First-principles data

Mg-containing symmetric tilt CSL boundary Σ13 (431)[1̄11] in fcc-Cu, solute coverage 1.02 atoms/nm² by DFT (r2SCAN) (remark: this method missed its lab check) → segregation energy from its most stable site in bulk Cu (negative if bound) (most stable site) -0.76 eV